Computed values

isolated slab with 8 metal-atom layers built from bulk P42/nmc HfO2 in the (112) orientation, indexed with a = 3.6 Å, b = 3.6 Å, c = 5.2 Å, (1×2) surface cell, unpassivated | r2SCAN+rVV10 (remark: not checked against measurements; it may have no barrier to the lower form; only metastable) | surface energy per unit area (mean of both faces) 2.08 J/m^2 | relative energy ΔE referenced to monoclinic P21/c bulk 716.6 meV per cation | excess energy over the most stable geometry identified for the same slab 83 meV per cation | absolute electrostatic potential energy difference between the vacuum regions on either side of the slab 0.00 eV
unsupported 2-cation-layer ZrO2 (-111) slab cleaved from the monoclinic P21/c phase, 4 O replaced by 2 F apiece on each surface per 44 Å² cell | r2SCAN on r2SCAN+rVV10 geometries (remark: not checked against measurements; it may have no barrier to the lower form; only metastable) | surface energy per unit area (mean of both faces, relative to the crystal and free HF and H2O at 0 K) -1.13 J/m^2 | energy with respect to the bulk monoclinic (P21/c) phase and isolated HF and H2O molecules at 0 K -783.5 meV per cation | formation energy of the F-substituted slab from the clean slab and HF with loss of H2O, per O replaced by 2 F (negative if favourable) -1.553 eV | absolute electrostatic potential energy difference between the vacuum regions on either side of the slab 0.06 eV